Calculated properties

We ran DD-PBE0 on HSE06 geometries on a pair made of carbon at the nitrogen position and carbon at the nitrogen position in N2OSi2 in Cmc2_1, no. 36 (charge 0, spin 1, about C1 symmetry, nucleus: N with 3 Si at 1.72 to 1.73 Å, 2.83 Å from the atom with the most spin) and found that its isotropic hyperfine parameter A_iso of ¹⁴N is 3.81 MHz, its ¹⁴N dipolar HFCC A_dip (A∥ = A_iso + 2A_dip) is 0.78 MHz, its e²Qq/h (¹⁴N) is -2.18 MHz and its spin density integrated over the atom's Voronoi cell is 0.029 electrons. When the removal of one surface atom as GaCl3(g) on initially clean In0.5Ga0.5As(110) after adsorption of 11.0 Cl atoms per nm² (1.46 nm² cell) is calculated with rev-vdW-DF2//r2SCAN+rVV10 (remark: not checked against measurements; a rebuilt layer, which a real surface needn't reach; an upper bound; the alloy is an ordered stand-in), the E_rem, lowest value among the sites found, any ligands sourced from the surface is 1.19 eV. We ran r2SCAN on the gallium–oxygen pair, where gallium replaces silicon and oxygen is displaced from the center of a vacant nickel site, in NiSi in Pnma, no. 62 (MnP type structure, 96-site supercell, 4.47 Å apart, on lattice sites 3.75 Å apart, sharing no host neighbours, O beside 3 Si) and found that its shortest O-Si interatomic distance is 1.74 Å and its displacement of O from the ideal lattice site is 1.14 Å. When SiH3Cl* → SiH3* + Cl* on I-precovered, Si-terminated NbSi2(10-12) (5.2 I/nm²) (1.53 nm² cell) is calculated with RPBE//rev-vdW-DF2 (remark: not checked against measurements; the layer rearranges into a higher form than its reference, and a lower one may exist; an adsorbed state may be short-lived), the reaction energy with each species adsorbed separately is -0.64 eV. When an F atom (bonded to Ti of the surface; one of 3 alike) of reacted SF4 (split into FS (on Ti) and 3 × F (on Ti)) on clean (100)-oriented TiN surface (coverage 0.86 per nm²) is calculated with r2SCAN ΔSCF on r2SCAN+rVV10 geometries (remark: not checked against measurements; other products may be lower), the ΔEB(F 1s) + Φ(adsorbate-free surface), relative to the average over 4 F bonded to S in gaseous SF4 is -7.35 eV, the initial-state part of the F 1s shift (relative to F bonded to S in gaseous SF4, a mean over 4 such atoms, after adding the adsorbate-free surface's work function) is -4.07 eV and the final-state (screening) part of the F 1s shift (relative to F bonded to S in gaseous SF4, a mean over 4 such atoms, after adding the adsorbate-free surface's work function) is -3.28 eV. When a C atom (bonded to 3 H and Si; C-Si 1.86 Å) of intact adsorbed SiMe3(NMe2) on bare bixbyite In2O3(111) (coverage 0.56 per nm²) is calculated with r2SCAN ΔSCF on r2SCAN+rVV10 geometries (remark: not checked against measurements), the C 1s binding energy shift vs. C bound to 3 H and Si in gas-phase DMATMS is -0.53 eV, the C 1s XPS binding energy shift due to initial-state effects, relative to C attached to 3 H and Si in N-(trimethylsilyl)dimethylamine (TMSDMA) vapor is 0.62 eV and the final-state contribution to the C 1s core-level shift relative to C bonded to 3 H and Si in gas-phase SiMe3(NMe2) is -1.15 eV. When amorphous-phase Ni2Si (melt-quenched, begun with parallel moments, atoms at rest) is calculated with PBEsol + Kubo-Greenwood (remark: this method missed its lab check on glasses; a learned potential made the glass), the residual resistivity for spin along the initial magnetization, that channel alone is 250 μΩ·cm and the residual resistivity of the spin channel antiparallel to the starting moments is 250 μΩ·cm. We ran ωB97X-D3(BJ) on the gas-phase silylation Ru(EtCp)(dmpd) + SiH4 → Ru(EtCp)(SiH3) + Hdmpd (Hdmpd: 2,4-dimethyl-1,3-pentadiene, dmpd: 2,4-dimethylpentadienyl) (remark: an atom bridges the metal and another atom in the product) and found that its new Ru–Si bond length in the first product is 2.24 Å, its Mayer bond order of the new Ru-Si bond in the first product is 1.09 and its Hirshfeld stockholder charge on the first product's ruthenium atom is 0.20 e. When an O atom (bonded to 3 Ga; 3.87 Å from the defect) at interstitial H (charge +1; as a hydroxyl; nearest metals Ga at 2.5 Å, Zn at 2.6 Å, Zn at 2.9 Å, Zn at 2.9 Å and Zn at 3.0 Å) in amorphous Ga-Zn oxide (Ga:Zn = 1:5) is calculated with HSE06 on r2SCAN geometries (remark: such values missed their lab check; a learned potential made the glass), the ¹⁷O C_Q is 6.25 MHz. We ran DD-PBE0 on HSE06 geometries on Mn on Ga's site next to a vacancy of Ga in wurtzite GaN in P63mc (charge -3, spin 2, about Cs symmetry, nucleus: Ga with 4 N at 1.93 to 1.96 Å, 3.27 Å from the atom with the most spin, mean of 2 alike) (remark: may be spin-contaminated) and found that its nuclear quadrupole coupling constant (NQCC) of gallium-69 is -7.47 MHz and its spin density integrated over the atom's Voronoi cell is 0.006 electrons. We ran r2SCAN on InSb (F-43m) with Zn on 1.56% of the In sites (2.3×10²⁰ cm⁻³) (periodic array of neutral dopants, at the undoped r2SCAN+rVV10 lattice, no spin-orbit coupling) (remark: the same calculation in HSE06 missed its lab check) and found that its computed band-gap change ΔEg for jellium hole doping of the pure host to the same carrier concentration is 0.002 eV, its absorption-edge blueshift for the pristine host with as many holes and a uniform compensating background is 0.259 eV, its optical effective mass m*_opt of the dopant-free host with as many holes and a uniform neutralizing background is 0.365 m_0 and its unscreened plasmon energy of the undoped host at matched hole density in a homogeneous neutralizing background is 0.922 eV. When the reaction PHC(CH3)3* → PH* + H* + CH2C(CH3)2(g) (β-hydride elimination; the group's β H atom goes to a surface P atom that is bonded to its site) at two bonded surface atoms (Ga-PHC(CH3)3 and P-H) on otherwise clean GaP(110) surface (1.25 nm² cell) is calculated with r2SCAN+rVV10, the ZPE contribution to the activation energy is -0.22 eV and the zero-point vibrational contribution to the energy of reaction to the separated products is -0.17 eV. We ran r2SCAN on a Zn atom (bonded to 5 O; 3.90 Å from the defect) at an O vacancy with one H 3.6 Å away (charge -1; as H on metal; the missing O was bonded to 1 Ga and 3 Zn; the metals nearest to the vacant site are Zn at 1.2 Å, Ga at 1.6 Å, Zn at 2.4 Å, Ga at 3.0 Å and Ga at 3.5 Å) in amorphous In-Ga-Zn oxide (In:Ga:Zn = 1:3:2) (remark: not checked against measurements; a learned potential made the glass; metals trap two of the electrons, and in HSE06 such forms are almost never as stable as charge +1; without the cell's charged background, about 0.2 eV higher per unit of positive charge; with the core hole its sign may differ) and found that its initial-state ΔBE(Zn 1s) vs. the Zn mean in the defect-free film is 0.27 eV and its Zn 1s binding energy shift without final-state effects, relative to the same atom in the absence of the defect is 0.13 eV. When the reaction SiH3CH3* → CH3* + SiH3* on Si-terminated C54-TiSi2(111) precovered with 10.3 CH3 per nm² (1.36 nm² cell) is calculated with rev-vdW-DF2 (remark: this method missed its lab check on clean surfaces' barriers; the surface itself rearranges; the layer rearranges into a lower form than its reference; the layer has a lower arrangement that the search missed; counts from the reactant's rearranged layer; may include a further rebuilding of the surface; the barrier may be too low, as DFT didn't follow the whole path), the forward activation barrier from the adsorbed reactant is 3.01 eV. When a freestanding (0001) thin film (t = 4.02 nm) of Re in P6_3/mmc, no. 194 (18 atomic layers, 300 K, current along [1-100]) is calculated with r2SCAN (remark: not checked against measurements; a lower magnetic state may have been missed), the ballistic-limit G/W is 53.3 G₀/nm, the specific ballistic conductance Gb/A is 1.03 ×10¹⁵ S/m², the ballistic G/A as a fraction of the bulk value is 0.924 and the fraction of bulk conductivity at the same constant scattering time is 0.893. When a single O adatom on monolayer MoTe2 is calculated with transition-state theory on HSE06//r2SCAN+rVV10 with r2SCAN+rVV10's prefactor (remark: the same calculation in r2SCAN+rVV10 missed its lab check on barriers), the single-path hopping rate in the most favorable direction at 25 °C is 9.7e-06 s⁻¹, the single-path hopping rate in the most favorable direction at 100 °C is 0.032 s⁻¹, the single-path hopping rate in the most favorable direction at 250 °C is 340 s⁻¹ and the single-path hopping rate in the most favorable direction at 400 °C is 59000 s⁻¹.